Calculated properties

When the (010) facet of TiBi2 [Fddd] (5.1 Å thick film) is calculated with HISS, the computed bandgap energy is 0.00 eV.
When the (101) facet of La2Sc4Ge3O2 [I4/mmm] (12.6 Å thick film) is calculated with HSE, the computed bandgap energy is 0.00 eV.
We ran GGA-PBEsol on the (101) facet of RhCu5 [P4/mmm] (10.0 Å thick film) and found that its work function is 4.71 eV.
We ran MACE-MPA-0 (machine-learned potential) on a substitutional Ni impurity at the Au site (NiAu) in LaAu2ZnAl2 [C2/m] (substituted fraction x = 1/8) and found that its substitutional energy is 0.40 eV.
We ran vdW-DF-C09 on In2Ga5GeP2Sb6 [Cm] (intermediate pair) and found that its DOS near E_F (about ±0.4 eV) is 0.089 states/eV per atom.
We ran HSE on a substitutional Ir impurity at the Al site (IrAl) in CsCl-type FeAl (substituted fraction x = 1/16) and found that its DOS near E_F (about ±0.4 eV) is 0.348 states/eV per atom, its degree of spin polarisation around E_F is -30.43 %, its M_tot per cell is 38.19 Bohr magnetons and its maximum local spin moment is 2.648 Bohr magnetons.
We ran HSE on the (110) facet of Sr2MgSn [Fm-3m] (17.0 Å thick film) and found that its computed bandgap energy is 0.00 eV.
When the (110) surface of MgRhSb [F-43m] (6.6 Å film) is calculated with r2SCAN+SOC, the computed bandgap energy is 0.00 eV.